Simulation summary

Hf2SSe2Te [P3m1], [11-20], [0001] shear strain component = +3.38% | PBE+D3(BJ) | calculated energy band gap 0.00 eV
Si5C3Ge2 [R3m] | TPSS | calculated energy band gap 0.00 eV
YAlN2 [R-3m] | GW (G0W0 from PBE) | calculated energy band gap 1.47 eV
B3N2As [Cm] | PBE0@PBE | calculated energy band gap 2.01 eV
Rb2AuCuO2 [C2/m], at the lattice parameters of Cs2AuCuO2 | B3LYP | calculated energy band gap 2.51 eV
ZrSnC2 [P-4m2] | WC | calculated energy band gap 0.30 eV
MgCdZn2O4 [Cm] | DFT (LDA) | calculated energy band gap 0.72 eV
SrPbTi2O6 [P4/mmm], +2% (001) biaxial strain, out-of-plane dimension fixed | DFT (r2SCAN) | calculated energy band gap 2.20 eV [measured: Pb0.5Sr0.5TiO3 (alloy): optical gap 3.55 eV (film)]